First-principles data

An O atom (bonded to 1 In and 2 Ga; 2.75 Å from the defect) at interstitial H (charge -1; as a hydroxyl; nearest metals In at 2.5 Å, In at 2.7 Å, Zn at 2.7 Å, In at 2.8 Å and Ga at 3.0 Å) in amorphous In-Ga-Zn-O (In:Ga:Zn = 2:1:1) was studied in DFT-r2SCAN (remark: not checked against measurements; a learned potential made the glass; metals trap two of the electrons, and in HSE06 such forms are almost never as stable as charge +1; includes a lasting rearrangement of the glass; without the cell's charged background, about 0.2 eV higher per unit of positive charge; with the core hole its sign may differ), where its initial-state oxygen 1s core-electron binding energy minus its mean value in the film without defects equals 0.42 eV and its defect-induced initial-state shift in the O 1s binding energy of the same atom equals 0.23 eV.

B2 ScAg was studied in r2SCAN + Boltzmann transport with electron-phonon scattering (remark: this method missed its lab check on Hall coefficients for a constant mean free path), where its weak-field ordinary Hall coefficient at 295 K equals 0.639 ×10⁻¹⁰ m³/C and its phonon-limited Hall mobility μH at 295 K equals 3.3 cm² V⁻¹ s⁻¹.

A C atom (bonded to 3 H and N; one of 2 alike) of intact adsorbed SiMe3(NMe2) on bare amorphous InGaZnO4 substrate (θ = 0.86 nm⁻²) was studied in r2SCAN+rVV10 (remark: one small patch, and a learned potential made the glass), where its shortest C-H bond distance equals 1.09 Å, its maximum C–H bond length equals 1.10 Å, its d(C–N) equals 1.49 Å and its perpendicular height above the outermost heavy atom of the adsorbate-free substrate equals 0.8 Å.

Within HSE06-D3(BJ)//r2SCAN+rVV10, the reaction NH2* + H* → NH3(g) (recombinative desorption) at two neighbouring top atoms (Ga-NH2 and Ga-H) on (0001)-oriented GaN with −1.5% in-plane lattice strain and an otherwise H-covered surface (H-covered to 0.75 monolayer, 1.02 nm² periodic surface cell) (remark: not checked against measurements; the surface rearranged as it relaxed) is found to have an energy change of reaction, final state = separated products of 3.03 eV, a surface reaction energy excluding product desorption of 1.28 eV and an energy needed to release the adsorbed product into the gas phase of 1.74 eV.

Within PBE0-D3(BJ)/SMD//B3LYP-D4, the oxidation of the Ge-Si bond in the SiGe cluster model GeH3-SiH3 by aqueous peracetic acid (oxidation in a single elementary step, 1 molar etchant, 3 more waters included explicitly) (remark: this method missed its lab check) is found to have a G(reactant complex) − G(separated reactants) at 25 °C of 23.5 kJ mol⁻¹, a Gibbs energy of the transition state relative to the separated reactants (Ge-O forms, Si-O forms, Ge-Si breaks, O-O breaks and H transfer, 25 °C) of 100.3 kJ/mol and a ΔGPC relative to isolated reactants (T = 25 °C) of -389.9 kJ mol⁻¹.

the gas-phase formation of Ni(CH2CHCH2)(CH3O) and CH3CHCH2 from Ni(CH2CHCH2)2 and CH3OH by protonolysis was studied in r2SCAN-D4//ωB97X-D3(BJ) (remark: the same calculation in ωB97M-V missed its lab check on transition metals' reaction enthalpies), where its molar reaction enthalpy ΔrH at T = 298 K equals 65.5 kJ mol⁻¹.

the gas-phase dissociative ionization e⁻ + n-C6H14 → CH3CH2CHCH2CH2CH3⁺ + H + 2 e⁻ (parent molecule: hexane) was studied in r2SCAN-D4//ωB97X-D3(BJ), where its 0 K thermochemical threshold energy equals 10.94 eV.

The reaction Ru(tmm)(CO)3 → Ru(tmm)(CO)2* + CO (Ru(tmm)(CO)3 = tricarbonyl(trimethylenemethane)ruthenium) at a full inhibitor layer of hexafluoroacetylacetone (enol) (bound by Hhfac + NH2* → C5HO2F6* + NH3; 1.7 per nm²), less one molecule per cell, on amorphous Si3N4 with 4.3 NH2 and 4.3 NH per nm² (1.16 nm² cell) was studied in optB88-vdW//r2SCAN+rVV10 (remark: not checked against measurements; an unconfirmed saddle; its edge-sharing tetrahedra may be unusually reactive; one patch of a glass that a learned potential made; the slab has a lower form), where its transition-state energy referenced to the reactants at infinite separation equals 0.88 eV, its reaction barrier from the adsorbed state equals 1.82 eV and its ETS(inhibited) − ETS(uninhibited), each at its best site equals 0.17 eV.

An O atom (bonded to C, and to Ru of the surface) of intact adsorbed HCOOH on clean (0001) surface of ruthenium (θ = 0.99 nm⁻²) was studied in r2SCAN ΔSCF on r2SCAN+rVV10 geometries (remark: at best metastable, as a reacted form is lower), where its binding energy Eb of the oxygen 1s level with respect to the Fermi energy after calibration to one experimental line equals 532.37 eV.

Within optB88-vdW//rev-vdW-DF2, the splitting of an adsorbed H2 molecule into 2 H adatoms on O-precovered Rh(111), O coverage 11.9 nm⁻² (supercell area of 1.01 nm²) (remark: the same calculation in rev-vdW-DF2 missed its lab check on clean surfaces' barriers) is found to have an intrinsic activation energy of the surface step, from the adsorbed reactant of 0.25 eV, an ETS − E(separately adsorbed products) of 0.31 eV, an ETS − E(gas-phase reactant) of 0.18 eV and a ΔEa,app (covered − clean), with gas-phase reference states of 0.53 eV.

Within harmonic transition-state theory on r2SCAN+rVV10//rev-vdW-DF2, the dissociation of adsorbed AlHF into adsorbed AlH and F on the Al/Ni-terminated NiAl(110) surface (remark: the same calculation in rev-vdW-DF2 missed its lab check on barriers) is found to have a log₁₀ of the forward rate constant kf (s⁻¹) at 200 °C of 2.3, a log₁₀ of the forward rate constant kf (s⁻¹) at 300 °C of 4.1, a log₁₀ of the forward rate constant kf (s⁻¹) at 400 °C of 5.4 and a common logarithm of the rate constant of the back reaction in s⁻¹ per site, at 300 °C and unit coverages of 12.4.

W4 cluster on Mo(110) (lowest-energy structure found, unreacted with the surface) was studied in RPBE (remark: the same calculation in r2SCAN+rVV10 missed its lab check), where its per-atom dissociation energy of the supported cluster into isolated adatoms equals 0.50 eV, its detachment energy of one atom to an isolated adatom equals 1.00 eV, its formation energy per metal atom (reference: bulk metal) equals 1.07 eV, its Eb/n relative to isolated gas-phase atoms (positive = bound) equals 6.59 eV and its energy to split into supported clusters of 2 and 2 atoms equals 1.09 eV.

the gas-phase ion-pair formation e⁻ + Mo(NtBu)F2 → MoF2⁻ + NtBu⁺ (rearranged) + e⁻ was studied in r2SCAN-D4//ωB97X-D3(BJ) (remark: not checked against measurements; a ground state's spin is unsure), where its 0 K thermochemical threshold energy equals 9.41 eV.

Within PBE0-D3(BJ)/SMD//B3LYP-D4, the wet-etch step in which HF in water breaks the Si-Ge bond of the SiGe cluster model SiH2(OH)-GeH3 (with 3 extra explicit water molecules and 1 M etchant, via an associative route) (remark: this method missed its lab check; ωB97M-V's barriers for Ge and SiGe are far above those from measured etch rates) is found to have a free energy of activation ΔG_act (25 °C, max. rise from reactants or any prior minimum) of 64.7 kJ mol⁻¹ and a decadic logarithm of the Eyring–Polanyi rate per bond in s⁻¹ at 25 °C with etchant at 1 mol dm⁻³ of 1.5.

The initial uptake of HfCl4 with no inhibitor on bare copper(111) versus amorphous TiO2, OH coverage 4.1 nm⁻² (partial pressure of the precursor: 10 Pa) was studied in transition-state theory on rev-vdW-DF2//r2SCAN+rVV10 (no better than guessing on published processes) (remark: this method missed its lab check on sticking probabilities; first steps on ideal surfaces, not a film's selectivity; one patch of a glass that a learned potential made; the limits are for a further step that takes 1 s or no time; this approach missed its lab check on selectivity; uptake on TiO2 may be too high), where its lower bound on the uptake rate on Cu(111) relative to that on TiO2 at 150 °C, as log10 equals -8.8, its lower bound on the uptake rate on Cu(111) relative to that on TiO2 at 250 °C, as log10 equals -10.2, its lower bound on the uptake rate on Cu(111) relative to that on TiO2 at 350 °C, as log10 equals -11.1, its upper limit of log10(R_Cu(111)/R_TiO2) for uptake at 150 °C equals 0.0, its upper limit of log10(R_Cu(111)/R_TiO2) for uptake at 250 °C equals 0.0 and its upper limit of log10(R_Cu(111)/R_TiO2) for uptake at 350 °C equals -0.1.

Within DFT-HSE06, the Cl_S substitution with a neighbouring V_S on the far side of free-standing 1L 2H-MoS2 (remark: not checked against measurements) is found to have a charge-neutral formation energy with respect to Cl2 gas and α-sulfur of 3.57 eV.